{"compound": "reaction Mo((CH3)3CN)2(N(CH3)2)2* → Mo((CH3)3CN)2(CH3NCH2)(N(CH3)2)* + H* on Mo(110) precovered with 9.1 NH per nm²", "system": "1.75 nm² surface supercell", "method": "optB88-vdW//rev-vdW-DF2", "remark": "the same calculation in rev-vdW-DF2 missed its lab check on clean surfaces' barriers; the layer rearranges into a higher form than its reference, and a lower one may exist", "energy of the transition state relative to the gas-phase reactant [eV]": -0.24}
{"compound": "dissociation of adsorbed RhCl(PF3)2 to adsorbed RhCl(PF3) and PF3 on the Rh(111) surface with C2H5 preadsorbed at a coverage of 5.1 nm⁻²", "system": "1.57 nm² surface supercell", "method": "RPBE//rev-vdW-DF2", "energy of the transition state relative to the gas-phase reactant [eV]": 1.43, "energy of the transition state less that on the clean surface, both relative to the gas [eV]": 2.83}
{"compound": "the reaction Ru(PhEt)(chd)* → Ru(cyclo[C(CHCH3)CHCHCHCHCH])(chd)* + H* on Ru(0001) precovered with 3.8 NH per nm²", "system": "1.59 nm² cell, PhEt: ethylbenzene, chd: 1,3-cyclohexadiene", "method": "optB88-vdW//rev-vdW-DF2", "remark": "the same calculation in rev-vdW-DF2 missed its lab check on clean surfaces' barriers; any barrier to entering the layer is left out", "energy of the transition state relative to the gas-phase reactant [eV]": -0.74}
{"compound": "the reaction TiI4* → TiI3* + I* on Si-terminated C54-TiSi2(111) precovered with 8.8 Si per nm²", "system": "1.36 nm² cell", "method": "RPBE//rev-vdW-DF2", "energy of the transition state relative to the gas-phase reactant [eV]": 0.71}
{"compound": "reaction Ni(iPr-amd)2* → Ni(CH3CH(CH2)NC(CH3)NCH(CH3)CH3)(iPr-amd)* + H* on Al/Ni-terminated NiAl(110) precovered with 21.9 Ni per nm²", "system": "1.64 nm² cell, iPr-amd: N,N'-diisopropylacetamidinate", "method": "RPBE//rev-vdW-DF2", "remark": "the barrier may be far too high, as the path may not begin at the reactant's lowest pose", "energy of the transition state relative to the gas-phase reactant [eV]": 0.80}
{"compound": "the reaction Ir(MeCp)(chd)* → Ir(chd)* + (MeCp)* on Ir(111) precovered with 1.2 (MeCp) per nm²", "system": "1.61 nm² cell, chd: 1,3-cyclohexadiene", "method": "rev-vdW-DF2", "remark": "this method missed its lab check on clean surfaces' barriers; the path may rise further; any barrier to entering the layer is left out; only an estimate, as no saddle converged", "energy of the transition state relative to the gas-phase reactant [eV]": 0.04}